DFT results

r2SCAN ΔSCF on r2SCAN+rVV10 geometries gives an F atom (bonded to Mo; F-Mo 1.83 Å; one of 2 alike) of intact adsorbed MoF6 on clean anatase-TiO2(101) slab (surface concentration Γ = 0.86 nm⁻²) (remark: not checked against measurements; at best metastable, as a reacted form is lower) a F 1s XPS chemical shift referenced to the F atom bonded to Mo in the free MoF6 molecule of -2.42 eV, a F 1s BE shift, initial-state part (reference: F bonded to Mo in gas-phase MoF6) of -0.69 eV and a final-state contribution to the F 1s core-level shift relative to F bonded to Mo in gas-phase MoF6 of -1.73 eV. r2SCAN ΔSCF on r2SCAN+rVV10 geometries predicts that an F atom (bonded to W, and to Hf of the surface; F-W 2.15 Å, F-surface Hf 2.13 Å) of intact adsorbed WF6 on bare monoclinic HfO2(001) (coverage 0.95 per nm²) (remark: not checked against measurements; the surface is metastable, as it has a lower form; at best metastable, as a reacted form is lower; a bond of the surface opens) has a F 1s XPS chemical shift referenced to the F atom bonded to W in the free WF6 molecule of -2.17 eV, a F 1s BE shift, initial-state part (reference: F bonded to W in gas-phase WF6) of -0.93 eV and a final-state contribution to the F 1s core-level shift relative to F bonded to W in gas-phase WF6 of -1.24 eV.